DFT results

Compound; Space group; experiment; Method; Result
half-Heusler LiMgSb; F-43m; -; r²SCAN; "effective hole mass m_h* along the direction of largest mass 0.48 mₑ; energy separation between the highest and second-highest valence bands at the VBM k-point 0.00 eV; minimum energy separation to the next conduction band for states near the CBM 0.91 eV; minimum splitting between the top two valence bands near the VBM 0.00 eV"
β-tin-type indium antimonide; -; InSb (F-43m): density = 5.77 g/cm³ (300 K); r²SCAN; "crystallographic density D_x 7.11 g/cc; decomposition energy ΔE_d (compound minus competing phases) 215 meV atom⁻¹; total density of states (TDOS) at E_F 0.39 per eV per atom"
Tl9Te7; C2/m; -; r²SCAN; atomic volume 34 A^3/atom
KHfF5; Pnma; -; r²SCAN; heat of formation -3.9 eV per atom